Calculated properties

- barium bismuthate [R3, no. 146]: DFT (r2SCAN) incompressibility 85 GPa; vs observed: BaBiO3 (C2/m): bulk modulus = 157 GPa (high-pressure X-ray diffraction)